r²SCAN predicts that the (001) facet of NaIr2P2 in I4/mmm has a work function Φ of 1.85 eV.